compound & space group & theory & remark & Zr3O–Zr3N mixing energy (P-31c endmembers as reference) [meV per atom] \\
\hline
Zr6ON & P312 & LDA & doubtful: it includes the strain energy of another functional's geometry & -0.722 \\